{"formula": "amorphous gallium-zinc oxide (1:5 Ga:Zn)", "case": "O atom (bonded to 2 Ga and 2 Zn; to 2 Ga and 1 Zn without the defect; 2.33 Å from the defect) at an O vacancy holding one H (charge +1; as H on metal; the missing O was bonded to 1 Ga and 3 Zn; nearest metals Ga at 1.8 Å, Zn at 2.0 Å, Zn at 2.5 Å, Zn at 2.7 Å and Ga at 3.2 Å)", "xc": "LAK on r2SCAN geometries", "remark": "such values missed their lab check; a learned potential made the glass", "nuclear quadrupole coupling constant C_Q of ¹⁷O [MHz]": -3.56}
{"formula": "amorphous indium-gallium oxide (2:1 In:Ga)", "case": "O atom (bonded to 1 In and 2 Ga; to 2 In and 2 Ga without the defect; 3.68 Å from the defect) at an O vacancy holding two H (charge +2; as one H on metal and a hydroxyl; the missing O was bonded to 1 In and 2 Ga; nearest metals Ga at 1.8 Å, Ga at 2.0 Å, In at 2.6 Å, In at 3.3 Å and In at 3.3 Å)", "xc": "LAK on r2SCAN geometries", "remark": "such values missed their lab check; a learned potential made the glass; includes a lasting rearrangement of the glass", "nuclear quadrupole coupling constant C_Q of ¹⁷O [MHz]": -3.20}
{"formula": "amorphous In-Ga-Zn oxide (In:Ga:Zn = 2:1:3)", "case": "O atom (bonded to 1 In, 1 Ga and 2 Zn; 3.15 Å from the defect) at interstitial H (charge -1; as H on metal; nearest metals In at 1.9 Å, In at 2.5 Å, In at 2.5 Å, Zn at 2.5 Å and Ga at 2.7 Å)", "xc": "HSE06 on r2SCAN geometries", "remark": "such values missed their lab check; a learned potential made the glass; usually not the lowest form at this charge", "nuclear quadrupole coupling constant C_Q of ¹⁷O [MHz]": -2.22}
{"formula": "amorphous In-Ga oxide (In:Ga = 3:1)", "case": "O atom (bonded to 3 In at 2.06 to 2.11 Å), defect-free, quenched sample 6", "xc": "r2SCAN with semicore states", "remark": "such values missed their lab check; a learned potential made the glass", "nuclear quadrupole coupling constant C_Q of ¹⁷O [MHz]": 4.59}
{"formula": "amorphous In-Ga-Zn oxide (In:Ga:Zn = 3:1:1)", "case": "O atom (bonded to 4 In; 3.57 Å from the defect) at an O vacancy with one H 2.8 Å away (charge -1; as H on metal; the missing O was bonded to 3 In and 1 Ga; the metals nearest to the vacant site are Ga at 1.4 Å, In at 2.0 Å, In at 2.5 Å, In at 3.6 Å and Ga at 3.9 Å)", "xc": "r²SCAN", "remark": "such values missed their lab check; a learned potential made the glass; metals trap two of the electrons, and in HSE06 such forms are almost never as stable as charge +1", "nuclear quadrupole coupling constant C_Q of ¹⁷O [MHz]": -2.14, "electric-field-gradient (EFG) asymmetry η": 0.87}
{"formula": "amorphous mixed oxide of indium, gallium and zinc in the atomic proportions 3:2:1", "case": "O atom (bonded to 3 In and 1 Ga; 3.41 Å from the defect) at an O vacancy holding two H (charge +2; as one H on metal and a hydroxyl; the missing O was bonded to 1 In, 1 Ga and 1 Zn; nearest metals Zn at 1.9 Å, Ga at 1.9 Å, In at 2.3 Å, Ga at 3.3 Å and In at 3.7 Å)", "xc": "r²SCAN", "remark": "such values missed their lab check; a learned potential made the glass", "nuclear quadrupole coupling constant C_Q of ¹⁷O [MHz]": 2.73, "electric-field-gradient (EFG) asymmetry η": 0.83}
{"formula": "amorphous indium-zinc oxide (1:5 In:Zn)", "case": "O atom (bonded to 4 Zn; 3.21 Å from the defect) at an O vacancy (charge 0; the missing O was bonded to 1 In and 3 Zn; nearest metals Zn at 1.7 Å, In at 1.8 Å, Zn at 2.1 Å, Zn at 2.2 Å and Zn at 3.2 Å)", "xc": "HSE06 on r2SCAN geometries", "remark": "such values missed their lab check; a learned potential made the glass; includes a lasting rearrangement of the glass", "nuclear quadrupole coupling constant C_Q of ¹⁷O [MHz]": 1.53}
{"formula": "amorphous mixed oxide of indium, gallium and zinc in the atomic proportions 2:1:2", "case": "O atom (bonded to 1 In, 1 Ga and 2 Zn; 3.21 Å from the defect) at an O vacancy holding one H (charge +1; as H on metal; the missing O was bonded to 2 In and 1 Ga; nearest metals In at 2.0 Å, Ga at 2.0 Å, In at 2.1 Å, Ga at 3.2 Å and Zn at 3.6 Å)", "xc": "HSE06 on r2SCAN geometries", "remark": "such values missed their lab check; a learned potential made the glass; includes a lasting rearrangement of the glass", "nuclear quadrupole coupling constant C_Q of ¹⁷O [MHz]": 2.52}
{"formula": "amorphous indium-zinc oxide (1:2 In:Zn)", "case": "O atom (bonded to 2 In and 2 Zn; 3.37 Å from the defect) at interstitial H (charge +1; as a hydroxyl; nearest metals In at 2.5 Å, In at 2.5 Å, In at 2.6 Å, In at 2.7 Å and In at 3.5 Å)", "xc": "r²SCAN", "remark": "such values missed their lab check; a learned potential made the glass; includes a lasting rearrangement of the glass; the sign means little, as η is near 1", "nuclear quadrupole coupling constant C_Q of ¹⁷O [MHz]": -1.92, "electric-field-gradient (EFG) asymmetry η": 0.93}
{"formula": "amorphous In-Zn oxide (In:Zn = 5:1)", "case": "O atom (bonded to 4 In; 3.51 Å from the defect) at an O vacancy with one H 3.4 Å away (charge -1; as H on metal; the missing O was bonded to 3 In and 1 Zn; the metals nearest to the vacant site are In at 1.7 Å, In at 2.0 Å, In at 2.4 Å, In at 2.5 Å and Zn at 3.7 Å)", "xc": "r²SCAN", "remark": "such values missed their lab check; a learned potential made the glass; the structure isn't a minimum in HSE06; it may ionize in a larger cell; metals trap two of the electrons, and in HSE06 such forms are almost never as stable as charge +1", "nuclear quadrupole coupling constant C_Q of ¹⁷O [MHz]": 2.77, "electric-field-gradient (EFG) asymmetry η": 0.69}
{"formula": "amorphous gallium-zinc oxide (5:1 Ga:Zn)", "case": "O atom (bonded to 2 Ga; 3.73 Å from the defect) at interstitial H (charge -1; as a hydroxyl; nearest metals Ga at 2.4 Å, Ga at 2.5 Å, Ga at 2.8 Å, Ga at 3.0 Å and Ga at 3.2 Å)", "xc": "LAK on r2SCAN geometries", "remark": "such values missed their lab check; a learned potential made the glass; metals trap two of the electrons; includes a lasting rearrangement of the glass", "nuclear quadrupole coupling constant C_Q of ¹⁷O [MHz]": 4.13}
{"formula": "amorphous gallium-zinc oxide (1:1 Ga:Zn)", "case": "O atom (bonded to 2 Ga and 1 Zn; 3.01 Å from the defect) at interstitial H (charge -1; as a hydroxyl; nearest metals Zn at 2.6 Å, Ga at 2.6 Å, Zn at 2.7 Å, Zn at 2.8 Å and Ga at 2.9 Å)", "xc": "r²SCAN", "remark": "such values missed their lab check; a learned potential made the glass; metals trap two of the electrons", "nuclear quadrupole coupling constant C_Q of ¹⁷O [MHz]": 5.19, "electric-field-gradient (EFG) asymmetry η": 0.45}